Computed values

formula, space group, case, method, remark, result
Fe₅Pt, C2/m, spin polarisation off, PBEsol, -, N(E) within ~0.2 eV of E_F 1.540 states/eV per atom; energy relative to the ferromagnetically initialized state 132.5 meV per Fe atom
PdCoY₂C, P4/mmm, +2% biaxial strain parallel to (001), r²SCAN, -, N(E) within ~0.2 eV of E_F 0.446 states/eV per atom; ΔE vs. the undeformed cell 11.30 meV per atom; ⟨σ_∥⟩ (tension positive) 4.998 GPa
Bi₂GaZr₃Hf₃, P6̄2m, "+4.5% biaxial strain parallel to (112̄0), zero out-of-plane strain", r²SCAN, -, N(E) within ~0.2 eV of E_F 0.295 states/eV per atom; ⟨σ_∥⟩ (tension positive) 8.977 GPa
Mo₃SiC, Cmcm, -, HSE06, -, N(E) within ~0.2 eV of E_F 0.491 states/eV per atom
NpPt, Cmcm, "+3% biaxial strain in the (001) plane, other dimensions held", optB88-vdW+SOC, -, N(E) within ~0.2 eV of E_F 2.835 states/eV per atom; maximum spin magnetic moment on a single atom 3.307 μ_B; largest magnitude of the atomic orbital moment μ_L 3.450 μ_B
Pt7Al, Fm-3m, "+3% uniaxial strain along [111], other dimensions held", r²SCAN, "doubtful: the average over energy may be far from the value at the Fermi level itself, and can even change the other way", N(E) within ~0.2 eV of E_F 1.049 states/eV per atom
face-centered cubic tantalum metal, -, -, WC, -, N(E) within ~0.2 eV of E_F 1.238 states/eV per atom; average Fermi velocity 5.564 10⁵ m/s
AgNaCs₂F₆, Fm3̄m, -, LDA, "doubtful: the average over energy may be far from the value at the Fermi level itself, and can even change the other way", N(E) within ~0.2 eV of E_F 0.901 states/eV per atom